DFT results

r2SCAN gives CoNi2Ga3 [P4/mmm, tetragonal] a volume of 11.8 Å³ per atom. PBEsol predicts that Rb2KAg3C6 [C2/m, monoclinic] has a formation energy of 0.44 eV per atom. r2SCAN gives Zn2Ge2P3As [C2, monoclinic] an elastic Debye temperature of 413.3 K. HSE06 predicts that the (100) Nb2W8Mo surface [C2/m, monoclinic] (15.6-Å-thick slab) (remark: doubtful: it includes the strain energy of another functional's geometry) has a surface energy of 3.69 J/m². r2SCAN gives a Ge_In center in Hf3Zr3In [P6_3/m, hexagonal] (1 out of 4) a density of states within about 0.4 eV of the Fermi level of 0.887 states/eV per atom. HSE06 gives a v_Ba (q = 0) center (site 1 of 2) in Ba3SiO [Imma, orthorhombic] (calculated in a cell of 30 atoms) (remark: doubtful: the moment doesn't fit the electron count, so bands are partly filled on this k-mesh) a computed gap between filled and empty levels of 0.000 eV, a net spin moment of the cell of 1.25 μB and a largest spin moment on one atom of 0.456 μB. LDA gives the (100) V-phase Sc2AlSi2 surface (13.1-Å-thick slab) a work function of 3.75 eV. PBEsol gives Li3ZnSc8Ni4 [I4/mmm, tetragonal] a formation energy of -0.24 eV per atom.